Calculations on monoclinic Ge$_3$SiO$_8$ [C2] with PBEsol yield a hole mass (harmonic mean over directions) of 2.917 m_e.
Calculations on monoclinic Pb$_3$GeTe$_4$ [Cm] (at 3 GPa) with LDA yield a hole mass (harmonic mean over directions) of 0.120 m_e.
Calculations on MgZn2O3 [P63mc] (at 3 GPa) with PBEsol yield a hole mass (harmonic mean over directions) of 0.665 m_e.
With PBE+D3(BJ), we obtain for rhombohedral In$_3$GaO$_6$ [R3] (+2.25% shear strain between [0001] and [11-20]) (remark: doubtful) a hole mass (harmonic mean over directions) of 1.743 m_e.
Calculations on orthorhombic Sc$_2$InY$_2$N$_5$ [Immm] with r²SCAN yield a hole mass (harmonic mean over directions) of 0.443 m_e.
With r²SCAN, we obtain for trigonal Pb$_2$SbBr [P3m1] a hole mass (harmonic mean over directions) of 0.808 m_e.
Calculations on Si3GeO8 [C2] with optB88-vdW yield a hole mass (harmonic mean over directions) of 2.268 m_e.
With TASK, we obtain for tetragonal SrY$_2$Si$_2$ [P4mm] a hole mass (harmonic mean over directions) of 0.546 m_e.
With LDA, we obtain for monoclinic Ge5SSeTe3 [Cm] ([010] axis strained uniaxially by +3%) a hole mass (harmonic mean over directions) of 0.226 m_e, an energy relative to the unstrained cell of 5.487 meV/atom and a uniaxial stress, positive in tension of 2.474 GPa.
With LDA, we obtain for cubic K$_2$AgAlCl$_6$ [Fm$\bar{3}$m] (+1.6% biaxial strain in the (001) plane) (remark: doubtful) a hole mass (harmonic mean over directions) of 1.010 m_e.
Calculations on monoclinic SiGe$_5$N$_8$ [Pm] (+1.5% uniaxial strain along [001]) with PBEsol (remark: doubtful) yield a hole mass (harmonic mean over directions) of 4.767 m_e.
Calculations on trigonal Mo$_4$S$_7$Se [P3m1] with GFN1-xTB (tight binding) (remark: doubtful: it relaxed to a cell whose proportions differ from the given one's by over 8%) yield a hole mass (harmonic mean over directions) of 1.097 m_e, a shear modulus (Hill average) of 23.73 GPa, a Young's modulus (Hill average) of 61.77 GPa, an elastic constant C11 of 145.8 GPa and an elastic constant C12 of 41.74 GPa.
Calculations on Sr2TiMnO6 [Fm-3m] (+1.8% shear strain between [001] and [110]) with LDA (remark: doubtful) yield a hole mass (harmonic mean over directions) of 2.685 m_e.
Calculations on monoclinic CuAlCl$_2$Br$_2$ [Cm] (+2% uniaxial strain along [010], other dimensions held) with PBE+D3(BJ) (remark: doubtful) yield a hole mass (harmonic mean over directions) of 2.888 m_e.
With rev-vdW-DF2, we obtain for orthorhombic Al$_2$B$_2$N$_3$P [Pmm2] (at 2 GPa) a hole mass (harmonic mean over directions) of 0.850 m_e.
Calculations on TiSn2S5Se [P3m1] with GLLB-SC yield a hole mass (harmonic mean over directions) of 0.242 m_e.
With PBE, we obtain for MgZn7O8 [Pm] a hole mass (harmonic mean over directions) of 0.563 m_e.
With PBE, we obtain for LiPSe2 [Cc] (+1.6% biaxial strain in the (100) plane) a hole mass (harmonic mean over directions) of 0.718 m_e, an energy relative to the unstrained cell of 1.769 meV/atom and a mean in-plane stress, positive in tension of 0.814 GPa.
With PBE, we obtain for Ge2Sc2S2Te3 [Cm] (at 1.5 GPa) (remark: doubtful) a hole mass (harmonic mean over directions) of 0.376 m_e.
Calculations on a sheet of InS (-0.75% uniaxial strain in its plane, at right angles to a shortest lattice vector) with PBEsol (remark: doubtful) yield a hole mass (harmonic mean over directions) of 3.798 m_e.
Calculations on MgZnSe2 [P3m1] with r²SCAN yield a hole mass (harmonic mean over directions) of 0.410 m_e, a shear modulus (Hill average) of 21.48 GPa, a Young's modulus (Hill average) of 57.15 GPa, an elastic constant C11 of 86.56 GPa and an elastic constant C12 of 43.62 GPa.
With PBE, we obtain for rhombohedral ScInN$_2$ [R$\bar{3}$m] a hole mass (harmonic mean over directions) of 0.414 m_e.
Calculations on GaAl7N8 [Cm] with PBEsol+D3 yield a hole mass (harmonic mean over directions) of 0.716 m_e.
With PBEsol, we obtain for orthorhombic Pb$_2$TiSnO$_6$ [Pmm2] (at 2 GPa) a hole mass (harmonic mean over directions) of 0.548 m_e.
With r²SCAN, we obtain for rhombohedral zirconium germanate (ZrGeO$_4$) [R$\bar{3}$m] (+1.2% shear strain between [1-100] and [0001]) (remark: doubtful) a hole mass (harmonic mean over directions) of 2.594 m_e.
Calculations on rhombohedral MgZnO$_2$ [R$\bar{3}$m] with PBEsol (remark: doubtful) yield a hole mass (harmonic mean over directions) of 1.147 m_e.
With LDA, we obtain for monoclinic YGa$_3$Al$_4$N$_8$ [Pm] a hole mass (harmonic mean over directions) of 2.550 m_e.
With PBE, we obtain for inverse spinel cadmium stannate [Imma] (remark: doubtful: the gap is so narrow that the bands may be inverted) a hole mass (harmonic mean over directions) of 3.517 m_e.
Calculations on beta-tridymite SiO2 [P63/mmc] (+1.5% shear strain between [1-100] and [11-20]) with revPBE+D3(BJ) (remark: doubtful) yield a hole mass (harmonic mean over directions) of 1.469 m_e.
With PBEsol, we obtain for tetragonal Ba$_2$TiSnO$_6$ [P4/mmm] (-1% uniaxial strain along [001]) (remark: doubtful) a hole mass (harmonic mean over directions) of 1.100 m_e.
With PBE, we obtain for LaLuAl2O6 [Imm2] (-0.5% biaxial strain in the (100) plane) (remark: doubtful) a hole mass (harmonic mean over directions) of 1.029 m_e.
With LDA, we obtain for hexagonal hafnium disulfide (HfS$_2$) [P6$_3$mc] a hole mass (harmonic mean over directions) of 0.744 m_e.